Simulation summary

Within DFT-PBEsol, HfRh3B [Pm-3m, no. 221] is found to have a formation energy per atom of -0.79 eV atom⁻¹.
NbWTi4Si2C8 [Pm] was studied in DFT-HSE06, where its formation energy per atom equals -0.07 eV atom⁻¹.